First-principles data

crystal	space group	system	functional	remark	result
CoVO4	C2/m, no. 12	-	DFT (LDA)	-	calculated band gap 0.39 eV
YScCu2O2TeSe	Imm2, no. 44	-	SCAN	doubtful: it includes the strain energy of another functional's geometry	formation energy -2.02 eV per atom
Pt2TeSe3	Pmc21	-	PET-OMAD-S (machine-learned potential)	-	formation energy -0.36 eV per atom
Sc6Ru5	Immm, no. 71	-	BEEF-vdW	-	volume 18.1 Å³ per atom
Ba5Ga2Al3Sn	P-6m2	-	DFT (PBEsol)	-	density of states within about 0.4 eV of the Fermi level 0.499 states/eV per atom
LaHfGe3	P63/mmc	(11-20) surface, 12.8 Å film	hybrid DFT (HSE06)	-	density of states within about 0.2 eV of the Fermi level 0.237 states/eV per atom
TbIr2Ge2	P4/nmm, no. 129	-	mBEEF	-	magnetic moment 1.21 μB per atom
(100)-oriented Pd5Au surface	C2/m, no. 12	11.3-Å-thick slab	r²SCAN+SOC	-	surface energy 1.45 J/m²
TiMoAl4	I-4m2	V substituting for Mo, 1 in 4	MACE-MPA-0 (machine-learned potential)	-	substitution energy -0.04 eV
GeSe	Cm, no. 8	neutral V_Ge center (3-fold site), 30-atom simulation cell	LC-ωPBE	-	calculated gap between filled and empty levels 4.221 eV
Sn2SbSe4	Fdd2	(100) surface, 10.4 Å film	DFT (PBEsol)	-	density of states within about 0.2 eV of the Fermi level 0.316 states/eV per atom
MnRh5Se8	I-4m2	-	AM05	-	density of states within about 0.4 eV of the Fermi level 0.533 states/eV per atom; spin polarisation near the Fermi level 4.04 %; largest spin moment on one atom 3.579 μB
(100)-oriented Sc2ZrO surface	Cmmm, no. 65	4.8-Å-thick slab	hybrid DFT (HSE06)	-	density of states within about 0.2 eV of the Fermi level 0.883 states/eV per atom
In4AlAs3Sb2	Cm	-	hybrid DFT (HSE06)	-	calculated smallest direct gap 0.266 eV
Sc3SiSe	P21/m	(001) surface, 15.1 Å film	DFT (r2SCAN)	-	mean distance to the nearest neighbour 2.726 Å; distance between the film's outermost nuclei 13.25 Å; shortest distance between two atoms 2.658 Å
AuSnSb2	I-42d, no. 122	-	TASK	-	calculated band gap 0.00 eV
Fr2AsOF5	I4mm, no. 107	-	hybrid DFT (HSE06)	-	lattice constant a 6.449 Å; lattice constant c 9.791 Å; density 5.154 g/cm³; mean distance to the nearest neighbour 2.100 Å; shortest distance between two atoms 1.655 Å
V6MoFe	Pm-3	neutral V-on-Mo antisite, 32-atom cell, from the pure elements	DFT (LDA)	doubtful: it includes the strain energy of another functional's geometry	formation energy 0.03 eV
NbPdCu4	F-43m	neutral Nb vacancy, 24-atom cell, from the pure elements	r²SCAN+SOC	doubtful: it includes the strain energy of another functional's geometry	formation energy 1.85 eV
TiSnTe4	I-4, no. 82	In_Sn center, site fraction 1/5	DFT (r2SCAN)	-	substitution energy 0.01 eV
HfZrN2	P63/mmc	(11-20) surface, 6.3 Å film	hybrid DFT (HSE06)	doubtful: it includes the strain energy of another functional's geometry	surface energy 2.67 J/m²
TaMoReS6	-	neutral V_S center (next to 1 Re and 2 Ta) in a sheet, 27-atom simulation cell, with respect to the elemental phases	vdW-DF3-opt1	-	formation energy 2.96 eV
Al3PAs2	C2, no. 5	neutral V_Al center (site 3 of 3), 48-atom simulation cell, with respect to the elemental phases	DFT (PBEsol)	doubtful	formation energy 4.26 eV
Cd7ZnSe8	Cm	neutral Se vacancy (site 8 of 8), 32-atom cell, from the pure elements	hybrid DFT (HSE06)	-	formation energy 2.97 eV